BiNaH<sub>2</sub>F<sub>8</sub> (P-1)
functional: HSE06
theoretical E<sub>g</sub>: 5.12 eV